At the r²SCAN+U level, KO₈S₂V [C2/m, #12] shows a mh* along a of 3.7 mₑ and a hole eff. mass (b direction) of 8.5 mₑ. According to r²SCAN+rVV10, C₆H₁₀Br₂Cl₂CuN₈ [P2₁/c, #14] has an effective mass of holes in the c direction of 0.66 mₑ and a hole eff. mass (b direction) of 2.1 mₑ. According to r²SCAN+rVV10, C12H30IKN6O6 [R-3] has a hole effective mass in the ab plane of 6.8 mₑ. According to r²SCAN+rVV10, the cesium rubidium thallium chloride Cs₂RbTl₃Cl₆ [C2/m, #12] has a hole eff. mass (b direction) of 2.1 mₑ, a hole mass 2° off the c-axis of 2.2 mₑ and a valence-band hole effective mass at an angle of 2° to the reciprocal axis a* of 15 mₑ. According to r²SCAN+rVV10, Ag3SbSe2S2 [C2] has a valence-band hole effective mass at an angle of 21° to the reciprocal axis c* of 0.21 mₑ, a hole eff. mass (b direction) of 0.80 mₑ and a hole effective mass at 21° from the a axis of 2.4 mₑ. According to r2SCAN, BiCaIO₂ [Cmcm, #63] has a mh* along a of 0.58 mₑ, an effective mass of holes in the c direction of 0.90 mₑ and a hole eff. mass (b direction) of 14 mₑ. According to r²SCAN+U, the sodium barium iron oxide NaBa₃FeO₆ [R3̄c, #167] has a hole effective mass in the ab plane of 5.4 mₑ and an effective mass of holes in the c direction of 4.2 mₑ. According to r2SCAN, NaO₆Rb₃Te₂ [P3̄m1, #164] has a hole effective mass in the ab plane of 19 mₑ and an effective mass of holes in the c direction of 14 mₑ. At the r²SCAN+rVV10 level, C16H12Cl3NO3 [P-1] shows an effective mass of holes at an angle of 7° to [111̄] of 1.5 mₑ and an effective mass of holes at an angle of 7° to [11̄1̄] of 9.3 mₑ. According to r2SCAN, CuFRaS [P4/nmm, #129] has a hole effective mass in the ab plane of 0.88 mₑ. According to r²SCAN+rVV10, Cs3CaSn2Br9 [P-3m1] has a hole effective mass in the ab plane of 0.65 mₑ and an effective mass of holes in the c direction of 0.44 mₑ. According to r²SCAN+U, CCoO₃ [Pnma, #62] has a hole eff. mass (b direction) of 4.9 mₑ, a mh* along a of 8.5 mₑ and an effective mass of holes in the c direction of 8.7 mₑ. According to r2SCAN, Sm3ReO7 [Amm2] has a mh* along a of 1.8 mₑ, a hole eff. mass (b direction) of 3.4 mₑ and an effective mass of holes in the c direction of 8.8 mₑ. At the r2SCAN level, the barium tantalum oxide Ba₂Ta₂O₇ [Cmcm, #63] shows an effective mass of holes in the c direction of 1.6 mₑ, a hole eff. mass (b direction) of 2.0 mₑ and a mh* along a of 4.7 mₑ. According to r²SCAN+rVV10, LiPRb₂S₄ [P1̄, #2] has a hole effective mass at 7° from the a axis of 2.3 mₑ, a hole mass 4° off the (010) normal of 4.2 mₑ and a valence-band hole effective mass at an angle of 19° to the reciprocal axis c* of 7.4 mₑ. At the r²SCAN+rVV10 level, FeC₆N₆H₄ [P2₁/c, #14] shows an effective mass of holes at an angle of 15° to [101] of 4.0 mₑ, a hole eff. mass (b direction) of 7.9 mₑ and an effective mass of holes at an angle of 8° to [101̄] of 27 mₑ. At the r²SCAN+rVV10 level, trigonal Te shows a hole effective mass in the ab plane of 0.22 mₑ and an effective mass of holes in the c direction of 0.15 mₑ. When it is measured, the hole mass is 0.114 m_e (trigonal, in the basal plane) and the hole mass is 0.26 m_e (along c). According to r²SCAN+U+rVV10, V(BF4)2 [C2/m] has a valence-band hole effective mass at an angle of 7° to the reciprocal axis c* of 24 mₑ. At the r²SCAN+rVV10 level, C₇H₅FO₂ [P2₁/c, #14] shows a hole effective mass at 2° from the a axis of 1.1 mₑ, a valence-band hole effective mass at an angle of 2° to the reciprocal axis c* of 12 mₑ and a hole eff. mass (b direction) of 28 mₑ. At the r²SCAN+U level, tetragonal spinel Cr₂NiO₄ shows a hole effective mass in the ab plane of 2.3 mₑ and an effective mass of holes in the c direction of 3.4 mₑ. According to r2SCAN, Ge₂Li₃PaSe₆ [C2/m, #12] has a hole effective mass at 4° from the a axis of 0.32 mₑ, a hole eff. mass (b direction) of 0.56 mₑ and a valence-band hole effective mass at an angle of 4° to the reciprocal axis c* of 1.5 mₑ. According to r2SCAN, the cesium beryllium fluoride Cs₂BeF₄ [Pnma, #62] has a mh* along a of 7.7 mₑ and a hole eff. mass (b direction) of 12 mₑ. According to r²SCAN+rVV10, ordered BaSe₀.₅S₀.₅ [I4₁/amd, #141] has a hole effective mass in the ab plane of 0.71 mₑ and an effective mass of holes in the c direction of 1.3 mₑ. At the r²SCAN+rVV10 level, the sodium thallium cerium selenide NaTl₃Ce₂Se₆ [C2/m, #12] shows a valence-band hole effective mass at an angle of 8° to the reciprocal axis c* of 0.50 mₑ, a hole eff. mass (b direction) of 1.2 mₑ and a hole effective mass at 8° from the a axis of 1.3 mₑ.